Calculated properties

1. Si(100)-(2×1), with one H on each dimer atom, gain peak (mostly the C-H stretch of CH bonded to two C and Hf) in the infrared difference spectrum (after less before, reacting groups only, field normal to the surface, 20 cm-1 line width) of the step Si-H* + HfCp(NMe2)3 → Si-Hf(C5H5)(NMe2)2* + HNMe2, 1.2 nm² cell: r2SCAN+rVV10 (remark: the product may have lower forms) harm. freq. 3225 cm^-1